DFT results

| formula | symmetry | method | reflectance (450 nm) [%] | reflectance (550 nm) [%] | reflectance (633 nm) [%] | reflectance (650 nm) [%] |
|---|---|---|---|---|---|---|
| Er2Cu2In | P4/mbm | DFT-r2SCAN | 48 | 48 | 57 | 58 |
| Sr2Pd4AgSb3 | P-4m2 | DFT-r2SCAN | 40 | 49 | 52 | 51 |
| Sc₄Cu₃Ga₁₆ | P4/mmm, no. 123 | DFT-r2SCAN | 66 | 67 | 66 | 66 |
| URu6P4 | P-6m2 | DFT-r2SCAN | 53 | 52 | 52 | 53 |
| RhPtAuIn | F4̄3m, no. 216 | DFT-r2SCAN | 53 | 51 | 56 | 56 |
| MnRhPtGa | Pmmm, no. 47 | DFT-r2SCAN | 47 | 50 | 53 | 54 |
| TbPdZn | P6̄2m, no. 189 | DFT-r2SCAN | 46 | 48 | 59 | 60 |
| TiPd₂Pt | P4/mmm, no. 123 | DFT-r2SCAN | 59 | 68 | 65 | 66 |
| La₂MgAs₂ | P4/mbm, no. 127 | r2SCAN+rVV10 | 36 | 42 | 47 | 47 |
| Pd₅AuGe | P4/mmm, no. 123 | DFT-r2SCAN | 51 | 55 | 61 | 62 |
| YMg₁₁ | I4₁/amd, no. 141 | DFT-r2SCAN | 81 | 81 | 81 | 81 |
| La₂RhSi₃ | Fmmm, no. 69 | DFT-r2SCAN | 44 | 48 | 50 | 50 |